Computed values

BiIn₆Sb₂Se₃ (space group C2/m) by PBEsol (remark: doubtful: the cell and its end members may not have kept one structure) => E_mix (ref. In₂SbSe and In₂BiSe, both P4/mmm) 0.084 meV/atom